Calculated properties

| crystal | space group | case | theory | near-Fermi-level density of states (DOS, window half-width ≈ 0.4 eV) [states/eV per atom] |
|---|---|---|---|---|
| Mg7In2Ga | P3m1 | - | DFT-PBEsol | 0.344 |
| AsCu3S4 | No. 215 | Ru_As, 1 in every 4 substituted | r2SCAN+SOC | 0.381 |
| Pt3SSe4Te | No. 156 | - | rMGGAC | 0.182 |
| WIr2Rh | Amm2 | neutral Rh-on-W antisite (site 2 of 2), 32-atom cell | DFT-HSE06 | 0.575 |